formula, space group, method, mean electron effective mass [electron masses]
BaCS₃, R3m, r2SCAN+rVV10, 0.77